Computed values

Tl7Sb6S13 (R-3, no. 148) was studied in a learned potential, which relaxed it where DFT didn't, where its volume after relaxation with a machine-learning potential only equals 25.05 Å³/atom, its formation energy of the structure optimised solely with a machine-learnt potential equals -0.329 eV atom⁻¹ and its ML-predicted energy above hull at the ML-relaxed geometry equals 32 meV/atom.
Within r2SCAN, Sm2Pt2Ag (P4/mbm, no. 127) (remark: 4f moments left out) is found to have a magnetic moment of 0.00 μB per atom.
Within PBE linear response, Monte Carlo, LuHfFe4 (F-43m, no. 216) (transition: Curie) is found to have a linear-response Curie temperature TC of 833 K.
Within HSE06, BiIr2SbS2 (P2_1, no. 4) is found to have a calculated smallest direct band-gap energy Eg,dir of 1.97 eV.